First-principles data

clean Si(001)-(2×1) apart from the reaction site, reaction F* + H* → HF(g) (recombinative desorption) at facing atoms of two dimer rows (Ge-F and Ge-H), A = 2.36 nm² per surface cell
functional: rev-vdW-DF2//r2SCAN+rVV10
remark: not checked against measurements; a state with two lone dangling bonds may have a lower, spin-polarized form
overall reaction energy, products separated: 0.95 eV
energy change of reaction up to the adsorbed products: 0.66 eV
E_des of the gaseous product: 0.29 eV

carbon-bridged OSG (SiCOH) with bridging CH₂:O = 1:3 (model Si₃₂C₁₆O₄₈H₃₂), reaction Si-C + H2S → Si-SH + H-C of one molecule with one Si-C bond, at one 1.85 Å Si–C linkage selected for a low-energy saddle point, target Si bonded to 2 O and 2 C, leaving C to 2 H and 2 Si, with Si–C–X angles of 106°, 111° and 114°
functional: rev-vdW-DF2 on r2SCAN+rVV10 geometries
remark: the same calculation in r2SCAN+rVV10 missed its lab check on reaction energies; the glass is a bond-switching model
energy of reaction from the separated gas molecule and glass, negative when energetically favored: 0.45 eV

otherwise hydrogen-terminated Ge(001) 2x1 surface, reaction SiH2CH3* + H* → SiH2* + CH4(g) (elimination from an adsorbed fragment; the group's CH3 leaves with the other site's H) at the two atoms of one dimer (Ge-SiH2CH3 and Ge-H), A = 2.56 nm² per surface cell
functional: RPBE//r2SCAN+rVV10
remark: not checked against measurements
ΔE_rxn (separated products, best site found): 0.65 eV

amorphous BN with sp² bonding, reaction B-N + HCl → B-Cl + H-N of one molecule with one B-N bond, attack on B bonded to 3 N, cleaving one typical 1.47 Å bond to N that links 3 B, at 110° and 122° to that bond
functional: r2SCAN+rVV10
remark: this method missed its lab check on reaction energies; the glass is a bond-switching model; the molecule splits at another bond first
energy of reaction from the separated gas molecule and glass, negative when energetically favored: -0.13 eV

amorphous InGaZnO4, reaction Zn-O + HBr → Zn-Br + H-O of one molecule with one Zn-O bond, at one 1.97 Å bond picked as typical, with the attacked Zn bonded to 4 O, and the leaving O to 1 Zn, 1 Ga and 2 In at angles of 104°, 106° and 112° to the bond
functional: r2SCAN on r2SCAN+rVV10 geometries
remark: the same calculation in r2SCAN+rVV10 missed its lab check on reaction energies; a learned potential made the glass; other bonds change too; the search is unsure in glasses with a metal; the molecule falls apart with no barrier; includes a lasting rearrangement of the glass
energy of reaction from the separated gas molecule and glass, negative when energetically favored: 1.38 eV

Ta₂O₅ with an amorphous structure, reaction Ta-O + CH3OH → Ta-OCH3 + H-O of one molecule with one Ta-O bond, attack on Ta bonded to 6 O, cleaving one typical 2.11 Å bond to O that links 3 Ta, at 104° and 127° to that bond
functional: PBE0-D3(BJ) on r2SCAN+rVV10 geometries
remark: the same calculation in r2SCAN+rVV10 missed its lab check on reaction energies; a learned potential made the glass; other bonds change too; the search is unsure in glasses with a metal; the attacked bond doesn't fully break; includes a lasting rearrangement of the glass
energy of reaction from the separated gas molecule and glass, negative when energetically favored: 1.66 eV

CHOH* dissociation to HCO* + H* over ε-TaN(101̄1) with N termination
functional: RPBE//rev-vdW-DF2
remark: not checked against measurements
reaction energy for separately adsorbed reactants and products: -1.78 eV

the reaction SiHCl3* → SiHCl2* + Cl* on Ru/Si-terminated CsCl-type RuSi(110) precovered with 7.2 Cl per nm², 0.97 nm² cell
functional: RPBE//rev-vdW-DF2
remark: not checked against measurements; the layer rearranges into a higher form than its reference, and a lower one may exist; an adsorbed state may be short-lived
reaction energy for separately adsorbed reactants and products: 1.63 eV

fluorinated anatase TiO₂ (101) surface, F coverage 5.2 nm⁻² terminal and 5.2 nm⁻² bridging, etch step *TiF + *O + HF(g) + H2O(g) → *TiF-F + *O-H + H2O(g), where F is shared with Ti (HF splitting its H-F bond over TiF and O, with H2O as the proton's relay), at a site with one Ti that starts bonded to O at 1.86, O at 1.93, O at 1.93, O at 1.96, O at 2.00 and F at 1.98 Å, 1.16 nm² cell
functional: r2SCAN+rVV10
remark: not checked against measurements; the product is barely a minimum
energy of the adsorbed products relative to the separated reactants: -0.41 eV
desorption energy of the gas-phase product: 0.80 eV

the reaction Si(CH3)2(N(C(CH3)(NCH3))(CH3))* → Me-amd* + Si(CH3)2* on Co(0001), Me-amd: N,N'-dimethylacetamidinate
functional: rev-vdW-DF2
remark: not checked against measurements
reaction energy for separately adsorbed reactants and products: 0.05 eV

the reaction SiH4* + Br* → SiH3* + HBr* on Si-terminated Mo5Si3(110)
functional: r2SCAN+rVV10//rev-vdW-DF2
remark: not checked against measurements
reaction energy for separately adsorbed reactants and products: 1.43 eV

dissociation of adsorbed H₂ into 2 H adatoms on Ir(111) at a Cp coverage of 2.5 nm⁻², in-plane cell area 1.61 nm²
functional: optB88-vdW//rev-vdW-DF2
remark: not checked against measurements
reaction energy for separately adsorbed reactants and products: -0.73 eV

Na₂Si₂O₅ with an amorphous structure, reaction Na-O + NH3 → Na-NH2 + H-O of one molecule with one Na-O bond, site-averaged over 3 representative bonds
functional: r2SCAN+rVV10
remark: this method missed its lab check on reaction energies; a learned potential made the glass; the search is unsure in glasses with a metal; many such bonds gave no path; at some sites the attacked bond doesn't fully break; at some sites it includes a lasting rearrangement of the glass
energy of reaction from the separated gas molecule and glass, negative when energetically favored: 1.46 eV

*NH₃ → *NH₂ + *H on CO*-precovered Mo(110), 12.5 CO* nm⁻², in-plane cell area 1.12 nm²
functional: r2SCAN+rVV10//rev-vdW-DF2
remark: not checked against measurements
reaction energy for separately adsorbed reactants and products: -0.35 eV

reaction MoCp2* + H* → Mo(Cp)* + CpH* on Mo/N-terminated β-Mo2N(001)
functional: RPBE//rev-vdW-DF2
remark: this method puts whole depositions too far uphill; an adsorbate's ring lies on the surface, and has nearly left its metal
reaction energy for separately adsorbed reactants and products: -0.50 eV

CH₃N(CH)CH₃* → N(CH₃)₂* + CH* step on Al-terminated D0₂₃ ZrAl₃(110)
functional: rev-vdW-DF2
remark: not checked against measurements
reaction energy for separately adsorbed reactants and products: -1.36 eV

As₂Se₃ with an amorphous structure, reaction As-Se + HF → As-F + H-Se of one molecule with one As-Se bond, one site picked for a low-lying product, d(As–Se) = 2.43 Å, ∠As–Se–As = 88°, attacked As bound to 3 Se, leaving Se to 2 As
functional: r2SCAN on r2SCAN+rVV10 geometries
remark: the same calculation in r2SCAN+rVV10 missed its lab check on reaction energies; a learned potential made the glass
energy of reaction from the separated gas molecule and glass, negative when energetically favored: 0.16 eV

H loss from SiH₂Cl₂* to give SiHCl₂* and H* on the Si-terminated (101̄2) facet of TaSi₂ already carrying 11.8 Si adatoms per nm², in-plane cell area 1.53 nm²
functional: optB88-vdW//rev-vdW-DF2
remark: not checked against measurements
reaction energy for separately adsorbed reactants and products: -1.03 eV

β-Si3N4(0001) with 6.0 NH2 and 6.0 NH per nm², reaction N-AlCl2* + NH3 + NH3 → N-AlCl(NH2)* + NH3·HCl (co-reactant's ligand exchange; following N-H* + AlCl3 → N-AlCl2* + HCl; the grafted Al is bonded to one N and two NH2 of the surface), 1.50 nm² cell
functional: rev-vdW-DF2//r2SCAN+rVV10
remark: not checked against measurements; other bonds change too
reaction energy ΔE, separated reactants → adsorbed products (before desorption): -0.54 eV

hydroxylated rutile SnO2(110), with 4.7 terminal OH and 4.7 bridging OH per nm², reaction O-H* + Ti(NMe2)4 → O-Ti(NMe2)3* + HNMe2 (first ligand exchange), 1.29 nm² cell
functional: HSE06-D3(BJ)//r2SCAN+rVV10
remark: not checked against measurements; sensitive to the slab's thickness
energy of the separated products relative to the separated reactants: -1.08 eV
reaction energy ΔE, separated reactants → adsorbed products (before desorption): -1.72 eV
E_des of the gaseous product: 0.64 eV

La₂Hf₂O₇ with an amorphous structure, reaction La-O + HCl → La-Cl + H-O of one molecule with one La-O bond, lowest obtained in a survey of bonds of the same type
functional: PBE0-D3(BJ) on r2SCAN+rVV10 geometries
remark: the same calculation in r2SCAN+rVV10 missed its lab check on reaction energies; a learned potential made the glass; the search is unsure in glasses with a metal; the attacked bond doesn't fully break; the energy may include a settling of the glass
energy of reaction from the separated gas molecule and glass, negative when energetically favored: -2.44 eV

α-cristobalite SiO₂(101) surface with 4.9 single silanols/nm², etch step (*O)SiCl3 + HCl(g) + H2O(g) → *OH + H2O(g) + SiCl4(g) (HCl breaking the last Si-O back bond, with H2O as the proton's relay; once the site has reacted with 2 HCl), simulation cell of 1.63 nm²
functional: rev-vdW-DF2//r2SCAN+rVV10
remark: not checked against measurements
ΔE_rxn with reactants and products at infinite separation: 0.48 eV
energy of the separated products relative to the separated reactants for the best site found: 0.40 eV
energy of the adsorbed products relative to the separated reactants: -0.56 eV
E_des (both gaseous products together): 1.04 eV

Ni(PF₃)₂ dissociation into Ni(PF₃) and PF₃ on the Ni-terminated (100) surface of δ-Ni₂Si (lattice axes b < a < c)
functional: rev-vdW-DF2
remark: this method puts whole depositions too far uphill
reaction energy for separately adsorbed reactants and products: -0.97 eV

decomposition of surface-bound CH₂CH to surface-bound CH₂ and CH on aluminum-terminated Ni₂Al₃(101̄1)
functional: RPBE//rev-vdW-DF2
remark: not checked against measurements
reaction energy for separately adsorbed reactants and products: -1.32 eV